Computed values

Compound, Case, Method, Remark, "net GPC (Co, 100 °C) [atoms/nm²]", "net GPC (Si, 100 °C) [atoms/nm²]", "net GPC (Co, 200 °C) [atoms/nm²]", "net GPC (Si, 200 °C) [atoms/nm²]", "net GPC (Co, 300 °C) [atoms/nm²]", "net GPC (Si, 300 °C) [atoms/nm²]"
"thermal ALD of CoSi2 on Si-terminated CoSi2(111) from CoCp(CO)2, then SiH3N(CH3)2", "doses: 10 Pa for 2 s then 100 Pa for 10 s, with 5 s purges", a mean-field microkinetic model on RPBE//rev-vdW-DF2 (worse than guessing on published processes), "this model missed its lab check; growth from the precursor alone may be false; the model has no sink for the precursor's carbon, so any that stays limits growth; no growth of CoSi2; that may be false, as this functional puts deposition too far uphill", 0.00, 0.00, 0.00, 0.00, 0.00, 0.00